Calculated properties

Crystal  Symmetry  Theory  Plasma frequency ω_p [eV]  rms band velocity at the Fermi level [×10⁵ m/s]  ρλ [×10⁻¹⁶ Ω m²]  Lowest free-carrier plasma energy [eV]  Maximum plasma energy ħω_p [eV]  Resistivity × MFP along the best axis [×10⁻¹⁶ Ω m²]
Ta5NbRh2  P-4m2  r2SCAN  3.76  4.82  17.4  3.70  3.79  16.9
MnFeB2  Pmn21  r2SCAN  4.04  3.51  11.7  3.23  5.09  7.74
tetragonal Y₂SnTe  #141  r2SCAN+rVV10  1.95  5.45  72.8  1.89  2.07  64.3
hexagonal Hf₆AuSn₂  #189  r2SCAN  3.66  4.28  16.0  1.76  5.83  6.44